Calculated properties

According to r2SCAN, cubic Pt₃Zr(111) (thickness t = 9.2 Å) (remark: doubtful) has a near-Fermi-level density of states (DOS, window half-width ≈ 0.2 eV) of 0.475 states/eV per atom.
According to PBEsol, a neutral Ru-on-Bi antisite in Sc6RuBi2 (space group P-62m) (27-atom cell) has a near-Fermi-level density of states (DOS, window half-width ≈ 0.4 eV) of 1.003 states/eV per atom.
According to LDA, Re substituting for Pd in L12 PdCu3 (space group Pm-3m) (1 in 8) (remark: doubtful: it includes the strain energy of another functional's geometry) has a substitution energy of 2.53 eV.
At the HSE06 level, CuTiZr₂(110) (space group P4/mmm) (thickness t = 10.8 Å) (remark: doubtful) shows a near-Fermi-level density of states (DOS, window half-width ≈ 0.2 eV) of 0.885 states/eV per atom.
At the HSE12s level, AlTaZrC (space group P6₃mc) shows a calculated bandgap energy of 0.00 eV.
According to LDA, As substituting for Te (site 3 of 4) in MgCd3Te4 (space group Cm) (1 in 24) has a calculated maximum gap around the Fermi energy of 0.829 eV and a calculated E_LUMO − E_HOMO of 0.000 eV.
At the LDA level, a neutral Cd vacancy (site 1 of 2) in Mg2Cd2S3Te (space group R3m) (32-atom cell, from the pure elements) (remark: doubtful: it includes the strain energy of another functional's geometry) shows a formation enthalpy of 3.70 eV.
According to HSE06, BiPd₃(100) (space group Pmma) (thickness t = 21.1 Å) has a near-Fermi-level density of states (DOS, window half-width ≈ 0.2 eV) of 0.358 states/eV per atom.